Computed values

## a-Ga2O3, O atom (bonded to 3 Ga; 3.53 Å from the defect) at an O vacancy (charge 0; the missing O was bonded to 3 Ga; nearest metals Ga at 1.6 Å, Ga at 1.6 Å, Ga at 3.0 Å, Ga at 3.1 Å and Ga at 3.8 Å)
HSE06 on r2SCAN geometries results
remark: such values missed their lab check; a learned potential made the glass
¹⁷O C_Q: 6.33 MHz

## gaseous WCl5(OMe2), name: pentachloro(dimethyl ether)tungsten
ωB97M-V//ωB97X-D3(BJ) results
W 5d character of the added electron's orbital in the geometry-optimised anion: 67 %
Cl 3p character of the added electron's orbital in the geometry-optimised anion: 29 %
root-mean-square (RMS) radius of the orbital occupied by the extra electron in the geometry-optimized anion: 1.7 Å

## reaction Mo(N(CH3)2)4(g) + 8 HCOOH(g) → Mo(s) + 16 CO(g) + 20 H2(g) + 2 N2(g)
ωB97M-V with measured sublimation enthalpies results
remark: this method missed its lab check
ΔH_rxn(298 K): 12.86 eV

## zincblende gallium arsenide [F-43m], V_Ga defect, charge -1, spin 1, about C3v symmetry, nucleus: Ga with 4 As at 2.44 to 2.47 Å, 2.44 Å from the atom with the most spin, mean of 3 alike
DD-PBE0 on HSE06 geometries results
remark: probably depends on the cell's size
N↑ − N↓ in the atom's Voronoi cell: 0.010 electrons

## hydroxylated monoclinic ZrO2(-111), with 4.5 bridging OH per nm², reaction O-H* + Ru(tmm)(CO)3 → O-Ru(CO)3(tmm·H)* (Ru(tmm)(CO)3 = tricarbonyl(trimethylenemethane)ruthenium) at a full inhibitor layer of bis(dimethylamino)dimethylsilane (bound by SiMe2(NMe2)2 + H* → SiC4H12N* + C2H7N; 2.3 per nm²), less one molecule per cell,, 1.33 nm² cell, gas at 10 Pa
transition-state theory on HSE06-D3(BJ)//r2SCAN+rVV10 results
remark: not checked against measurements; with estimated vibrations
common logarithm of the forward reaction rate coefficient (per second, from the adsorbed state) at 250 °C: -1.1

## ZB indium phosphide, Sr_In defect
HSE06 results
remark: not checked against measurements
maximum stable charge state: 1 e
lowest stable charge state q: -1 e

## near-interface C dangling bond (three C–Si back bonds) in model 3 of polar-face 4H-SiC/SiO2 after F addition, 0.9 Å from the SiO2/4H-SiC(000-1) C-face interface (interface 2), on the 4H-SiC side
HISS results
remark: one site in one model; a lower structure may be missing; a nearby site is lower; a lower state of another sort isn't counted; includes a wider rearrangement of the stack; the same calculation in HSE06 missed its lab check
trap energy ET − EV for the 0/-2 transition, with EV of 4H-SiC: 3.42 eV

## gas-phase reaction GeH3(NEt2) → GeH4 + EtN=CHMe
CCSD(T)//PBE0-D3(BJ) results
remark: not checked against measurements
298 K reaction enthalpy: 64.3 kJ/mol